Computed values

When a free pair of neutral arsenic and niobium atoms (lowest-energy state found, with respect to the isolated atoms) is calculated with scalar-relativistic CCSD(T) (remark: not checked against measurements), the interatomic potential energy U(r) at r = 0.9 Å is 245.9 eV, the interatomic potential energy U(r) at r = 1 Å is 159.6 eV, the interatomic potential energy U(r) at r = 1.1 Å is 104.2 eV, the interatomic potential energy U(r) at r = 1.2 Å is 67.97 eV, the interatomic potential energy U(r) at r = 1.3 Å is 43.61 eV and the interatomic potential energy U(r) at r = 1.4 Å is 27.45 eV.